* PtSi (platinum silicide) (Pnma), (100) facet, MnP structure type, b < a < c setting, 16.8 Å thick slab, 1×1 relaxation cell, cut across an interplanar spacing of 0.81 Å, both faces Si-terminated, for the Pt atom 0.82 Å beneath the outermost atom: r²SCAN (remark: in r2SCAN the structure is unstable, or nearly so, even before it's strained) outward displacement from the bulk site 0.08 Å, lateral displacement from the bulk site 0.00 Å, Bader charge -1.30 e, shortest Pt-Si distance 2.38 Å
* N in-diffusion saddle point for the mixed Ni–Si termination of NiSi(010), axes b < a < c, the most weakly bound atom of an adsorbed layer of 5.2 N atoms/nm² (3 per cell), with the others left on the surface, between its most stable site on the surface and that up to 2.15 Å deep: rev-vdW-DF2 vibrational frequency of N in the fixed host (lower of two modes across the path) 457 cm⁻¹, vibrational frequency of N in the fixed host (higher of two modes across the path) 642 cm⁻¹
* Zr diffusion along the coincidence-site-lattice interface between Ir(111) and O-terminated α-quartz SiO2(0001), 13:4 surface unit cells, twist angle 13.9°, in-plane strain in SiO2 of -0.4% and -0.4%: PBEsol (remark: the same calculation in r2SCAN missed its lab check; an idealized interface; metastable, as the host can rebuild around the defect; the defect probably lies lower away from the interface) segregation energy from its most stable site in bulk Ir (negative if bound) -3.54 eV
* amorphous InGaZnO4 of low density (5.24 g/cm³), Zn atom (bonded to 4 O; 3.79 Å from the defect) at an O vacancy with one H 3.7 Å away (charge -1; as H on metal; the missing O was bonded to 1 In and 2 Zn; the metals nearest to the vacant site are In at 1.7 Å, Zn at 1.8 Å, Zn at 1.9 Å, Zn at 2.5 Å and Zn at 3.2 Å): r²SCAN (remark: not checked against measurements; a learned potential made the glass; metals trap two of the electrons, and in HSE06 such forms are almost never as stable as charge +1; without the cell's charged background, about 0.2 eV higher per unit of positive charge; with the core hole its sign may differ) initial-state Zn 1s binding-energy shift (relative to its element's mean in the defect-free film) -0.21 eV, initial-state Zn 1s binding-energy shift (relative to the same atom without the defect) 0.02 eV
* gas-phase reaction Hf(CH3O)(MeCp)2(CH3) + cyclo[OSiH2OSiH2] → Hf(OSiH2OSiH2(cyclo[C(CH3)CHCHCHCH]))(CH3O)(MeCp)(CH3), second reactant: a molecular model of a siloxane ring of two Si; surface modeled: silica: ωB97M-V//ωB97X-D3(BJ) (remark: not checked against measurements) reaction enthalpy at 298 K -69.7 kJ/mol, Gibbs energy of reaction at 100 °C and 1 bar -16.7 kJ/mol, Gibbs energy of reaction at 200 °C and 1 bar -0.6 kJ/mol, Gibbs energy of reaction at 300 °C and 1 bar 15.5 kJ/mol, Gibbs energy of reaction at 400 °C and 1 bar 31.8 kJ/mol
* hydroxylated α-Al2O3(0001) slab carrying 15.3 bridging OH groups per square nanometer of surface, surface O atom (bonded to 2 Al, and to Hf of the adsorbate; level with the adsorbate-free surface's top heavy atom; one of 3 alike) beside the adsorbed product of the step O-H* + (O)2HfCl2* → (O)3HfCl* + HCl (earlier: HfCl4 binds at O-H and loses Cl as HCl, then the grafted group loses Cl as HCl to another O-H), adsorbed at an areal density of 0.73/nm²: r²SCAN ΔSCF on r²SCAN+rVV10 geometries (remark: its lab check passed, but had no case like this; the product may have lower forms) core-level O 1s binding-energy shift (relative to the substrate's own line) 0.14 eV, initial-state part of the O 1s shift (relative to the substrate's own line) 0.20 eV, final-state (screening) part of the O 1s shift (relative to the substrate's own line) -0.06 eV
* a-In-Ga-O (In:Ga = 1:1) containing an O_i defect, averaged over sites: r²SCAN + transition-state theory (remark: a learned potential made the glass; not checked against measurements; it may sooner change its charge at most sites; a lower hop is often missed) log10 of the lowest-barrier hop's rate per second (charge 0, the O-O bond passes to another pair of O, at 100 °C) 1.0, log10 of the lowest-barrier hop's rate per second (charge 0, the O-O bond passes to another pair of O, at 250 °C) 4.4, log10 of the lowest-barrier hop's rate per second (charge 0, the O-O bond passes to another pair of O, at 400 °C) 6.3
* breaking of the Y-O bond in a cluster model of Y2O3, YF2(H2O)-OY(OH)2(H2O), on reaction with H3PO4 in the aqueous phase, with 3 more explicit water molecules and 1 mol dm⁻³ etchant, entering group attaches to the metal first, not the most favourable route found: ωB97M-V/SMD//B3LYP-D4 (remark: this method missed its lab check; the metal has fewer neighbors than in many solids, so may react far more easily than its film; the metal may hold too few waters; ωB97M-V's barriers on metals are below measured ones; forms with a further bridge, which can be much lower, were left out) Gibbs energy barrier at 25 °C (largest rise from the reactants or any minimum reached first) 46.5 kJ/mol
* α-cristobalite SiO2(101) with a single-silanol density of 4.9 nm⁻², reaction O-Pd(acac)* + H2 → O-PdH* + Hacac (co-reactant's ligand exchange; following O-H* + Pd(acac)2 → O-Pd(acac)* + Hacac; the grafted Pd is bonded to one O and one OH of the surface), computational cell spanning 1.63 nm^2: rev-vdW-DF2//r²SCAN+rVV10 (remark: not checked against measurements) adsorption energy before reaction (negative if bound) -0.09 eV, reaction energy (from the separated reactants to the separated products) 1.14 eV, reaction energy (from the separated reactants to the adsorbed products, before desorption) 0.21 eV, desorption energy of the gaseous product 0.93 eV
* the reaction O2* → 2 O* on Ir(211) precovered with 1.6 (Cp) per nm², 1.82 nm² cell: r²SCAN+rVV10//rev-vdW-DF2 (remark: the same calculation in rev-vdW-DF2 missed its lab check on clean surfaces' barriers; the clean surface's value is doubtful; the clean surface's cell may differ in width) energy of the transition state less that on the clean surface, both relative to the gas -0.05 eV
* InF3(01-12), ligand transfer F* + BCl3 → Cl* + BFCl2, which hands Cl to a top In atom (originally bonded to 6 F; already with 2 Cl in place of as many F), 1.17 nm² cell: ωB97M-V//r²SCAN+rVV10 (remark: r2SCAN+rVV10 missed its lab check on barriers; the saddle may be that of another motion) activation barrier (from the adsorbed state) 0.81 eV, transition-state energy (relative to the separated reactants) -0.43 eV, reverse barrier (from the adsorbed state) 1.10 eV
* the reaction SiH2F2* → SiHF2* + H* on Si-terminated HfSi(210) (axes b < c < a): rev-vdW-DF2 (remark: not checked against measurements) reaction energy (each species adsorbed separately) 0.29 eV
* CoSi (cobalt silicide) (P213), Br bound to the Si vacancy, Br coordination: 7 Co + 6 Si: RPBE on rescaled r²SCAN geometries (remark: not checked against measurements; the small cell strains the interstitial, raising its energy) binding energy of interstitial Br to the vacancy (positive if they attract, without zero-point energy) 7.40 eV, binding energy of interstitial Br to the vacancy (positive if they attract, with zero-point energy from r2SCAN) 7.41 eV
* InP (indium phosphide) (F-43m), P-site Si in the core of the 30° P-core Shockley partial, Burgers vector 1/6⟨112⟩, line along ⟨110⟩, glide plane (111), core structure: glide set, with its core atoms paired along the line, one defect per 16.7 Å of line: HSE06 on r²SCAN geometries (remark: not checked against measurements) most stable charge state (at the core, Fermi level at mid-gap) -1 e, most stable charge state (in the bulk, Fermi level at mid-gap) -1 e, transition level above the bulk valence band (0/-1, in the bulk) 0.14 eV
* baddeleyite (ZrO2), La_Zr–F_O, charge +1, spin 1/2, on the O site with 3 Zr at a mean 2.09 Å, about C1 symmetry, nucleus: Zr with 7 O at 2.02 to 2.37 Å, 2.12 Å from the atom with the most spin: HSE06 (remark: a lower, rearranged state exists; the isotropic part is numerically unsure by about 3 MHz; the isotropic part lacks core polarization) principal ⁹¹Zr hyperfine value (smallest in size) 14.0 MHz, principal ⁹¹Zr hyperfine value (middle in size) 16.8 MHz, principal ⁹¹Zr hyperfine value (largest in size) 18.4 MHz
* polar orthorhombic HfO2 (Pca21), H_i–Al_Hf, charge -1, spin 1/2, about C1 symmetry, nucleus: Hf with 7 O at 2.05 to 2.23 Å, 3.44 Å from the atom with the most spin: r²SCAN on HSE06 geometries (remark: this charge is never the stable one; the electron may be partly the host's own) net spin on the atom (in its Voronoi cell) 0.021 electrons
* clean Pt(111), F atom (bonded to Pt of the surface; one of 2 alike) of reacted XeF2 (split into Xe (on Pt) and 2 × F (on Pt)), adsorbed at an areal density of 0.94/nm²: RPBE ΔSCF on r²SCAN+rVV10 geometries (remark: not checked against measurements; other products may be lower) core-level F 1s binding-energy shift (relative to F bonded to Xe in gaseous XeF2, after adding the adsorbate-free surface's work function) -4.24 eV
* reaction Ti(N(CH3)2)2Cl2* + H* → Ti(N(CH3)2)Cl2* + HN(CH3)2* on Si-terminated C49-TiSi2(021) (axes a < c < b): harmonic transition-state theory on r²SCAN+rVV10//rev-vdW-DF2 (remark: the same calculation in rev-vdW-DF2 missed its lab check on barriers) log10 of the forward rate constant in s⁻¹ (200 °C, per site at unit coverages) -7.5, log10 of the forward rate constant in s⁻¹ (300 °C, per site at unit coverages) -3.8, log10 of the forward rate constant in s⁻¹ (400 °C, per site at unit coverages) -1.3, log10 of the backward rate constant in s⁻¹ (300 °C, per site at unit coverages) -2.3
* ordered Hf0.5Zr0.5O2 (P21), Pd_i, alloy with ordered site occupancies: r²SCAN distance from the Pd atom to its nearest neighbour, O (charge +4) 1.95 Å, distance from the Pd atom to its nearest neighbour, O (charge +3) 1.95 Å, distance from the Pd atom to its nearest neighbour, O (charge +1) 2.04 Å, distance from the Pd atom to its nearest neighbour, O (charge 0) 2.14 Å, distance from the Pd atom to its nearest neighbour, O (charge -2) 2.39 Å, distance from the Pd atom to its nearest neighbour, Zr (charge -3) 2.37 Å
* bixbyite In2O3 (Ia-3), P_O, q = +3, P displaced from the lattice site on relaxation, similar to a vacancy–interstitial complex, without phonon–carrier scattering: PBEsol (partly with r²SCAN force constants) + T-matrix and Boltzmann transport (remark: the same calculation in r2SCAN missed its lab check on dopants that give free carriers; the defect's scattering is probably a little low) lattice thermal conductivity at 300 K (1e17 defects/cm³) 12.8 W/(m K), lattice thermal conductivity at 300 K (1e18 defects/cm³) 12.5 W/(m K), lattice thermal conductivity at 300 K (1e19 defects/cm³) 10.9 W/(m K), lattice thermal conductivity at 300 K (1e20 defects/cm³) 6.53 W/(m K)
* β-Si3N4(0001) with 6.0 NH2 and 6.0 NH per nm², C atom (in C2CoNO3; bonded to O and Co; one of 2 alike) of the adsorbed product of the step Co(CO)3(NO) → Co(CO)2(NO)* + CO, coverage 0.67 per nm²: PBEsol ΔSCF on r²SCAN+rVV10 geometries (remark: its lab check passed, but had no case like this; the product may have lower forms; less sure, as electrons probably drifted into a level that the hole pulls down) core-level C 1s binding energy (from the vacuum level of the adsorbate-free surface, calibrated to one measured line) 290.88 eV
* transgranular (lattice) diffusion of Zr in fcc Rh: r²SCAN (remark: this method missed its lab check) migration barrier of the pair of substitutional Zr and a vacancy on Rh sites 1.81 eV
* wurtzite GaN, Si_i, +2 charge state, 1 × 10²⁰ defects per cm³, excluding scattering by free carriers, isotropic average: r²SCAN + T-matrix and Boltzmann transport (remark: this method missed its lab check on dopants that give free carriers; the defect's scattering is probably a little low; its structure depends on the supercell's size) reduction of the lattice thermal conductivity at 300 K 57 %, added thermal resistivity at 300 K 5.6 m K/kW
* cation-deficient wurtzite ZnO with 6.25% of cation sites vacant to compensate Y on 12.5% of cation sites, zero external stress, single Zn39Y6O48 SQS cell, concerted ferroelectric switching via layered hexagonal geometry: PBEsol (remark: not checked against measurements; includes an atom's hop to another site) switching barrier 121.1 meV per formula unit, energy of the reversed state relative to the start, with the dopants left in place 27.3 meV per formula unit
* Ti2AlC (titanium aluminum carbide) (P63/mmc), cleavage along the (10-10) plane, MAX-phase structure, a corrugated cut whose sides interlock by 0.88 Å, with Al outermost on both sides: r²SCAN (remark: this cut was chosen for its relaxed work, and a flat one may break fewer bonds) density of broken bonds 28.6 per nm²
* Si-C cleavage by F⁻(aq) in SiF3-CH2Si(OH)3 (cluster model for SiC or SiCO), 3 extra explicit H2O, [etchant] = 1 M, associative pathway: LC-ωPBE-D3(BJ)/SMD//B3LYP-D4 (remark: this method missed its lab check) Gibbs energy of the reactant complex relative to the separated reactants (25 °C) 21.0 kJ/mol, Gibbs energy of the first transition state relative to the separated reactants (Si-O forms and H transfer, 25 °C) 39.3 kJ/mol, Gibbs energy of the first intermediate relative to the separated reactants (adduct, 25 °C) 12.2 kJ/mol, Gibbs energy of the second transition state relative to the separated reactants (Si-F forms and 3 H transfers, 25 °C) 64.4 kJ/mol, Gibbs energy of the second intermediate relative to the separated reactants (adduct, 25 °C) 16.8 kJ/mol, Gibbs energy of the third transition state relative to the separated reactants (Si-C breaks and H transfer, 25 °C) 105.8 kJ/mol
* gas-phase EI fragmentation Cu(O2CH)2 + e⁻ → [O2CH]⁺ (rearrangement ion) + Cu(O2CH) + 2e⁻: CCSD(T)//ωB97X-D3(BJ) (remark: not checked against measurements) thermochemical threshold energy at 0 K 11.14 eV
* w-AlN, Zr_Al–Zn_Al, charge +1, spin 1/2, about Cs symmetry, nucleus: N with 3 Al at 1.90 Å and 1 Zn at 2.18 Å, with the most spin: PBEsol on HSE06 geometries isotropic ¹⁴N hyperfine coupling a 10.2 MHz, axial ¹⁴N hyperfine coupling b (A∥ = a + 2b) 18.8 MHz, quadrupole coupling eQVzz/h of ¹⁴N 3.78 MHz, net spin on the atom (in its Voronoi cell) 0.397 electrons
* amorphous In-Ga mixed oxide with a molar In-to-Ga ratio of 2:1, O atom (of a hydroxyl; neighbours In at 2.09 Å (which has 5 O), In at 2.14 Å (6 O), In at 2.55 Å (6 O); H at 0.992 Å; 0.99 Å from the defect) at interstitial H (charge +1; as a hydroxyl; nearest metals In at 2.5 Å, In at 2.5 Å, In at 2.8 Å, In at 3.0 Å and In at 3.1 Å), broadening width 1 eV, energies corrected to reproduce the experimental peak in ZnO: LAK with a full core hole on r²SCAN geometries (remark: such values missed their lab check; a learned potential made the glass) onset of the O K-edge absorption (where the cross-section reaches 0.25 Mb) 533.48 eV, centroid of the O K-edge absorption (over 528 to 548 eV) 539.33 eV, peak energy of the O K-edge absorption (1st of 3 peaks) 535.0 eV, peak energy of the O K-edge absorption (2nd of 3 peaks) 537.5 eV, peak energy of the O K-edge absorption (3rd of 3 peaks) 540.0 eV
* β-Ga2O3 (C2/m), Zn_Ga–C_O, charge 0, spin 1/2, on the Ga site with 4 O at a mean 1.84 Å and the O site with 3 Ga at a mean 1.87 Å, about C1 symmetry, nucleus: Zn with 3 O at 1.88 to 1.95 Å and 1 C at 2.15 Å, part of the defect, 2.15 Å from the atom with the most spin: HSE06 quadrupole coupling eQVzz/h of ⁶⁷Zn 31.0 MHz, field-gradient asymmetry η 0.44, net spin on the atom (in its Voronoi cell) 0.105 electrons, net s spin on the atom (in its PAW sphere) 0.019 electrons, net p spin on the atom (in its PAW sphere) 0.047 electrons, net d spin on the atom (in its PAW sphere) 0.026 electrons
* amorphous In-Zn mixed oxide with a molar In-to-Zn ratio of 1:2, O atom (bonded to 2 In and 2 Zn at 1.92 to 2.25 Å), pristine, quenched model 6: HSE06 on r²SCAN geometries (remark: such values missed their lab check; a learned potential made the glass; the sign means little, as η is near 1) quadrupole coupling C_Q of ¹⁷O -1.61 MHz
* Ru (P63/mmc), substitutional-interstitial W-C pair (W on the Ru site), 96-site supercell, pair separation 3.60 Å, 2 common host neighbors, C coordinated by 6 Ru: PBEsol on rescaled r²SCAN geometries (remark: not checked against measurements) binding energy (positive if they attract) 0.040 eV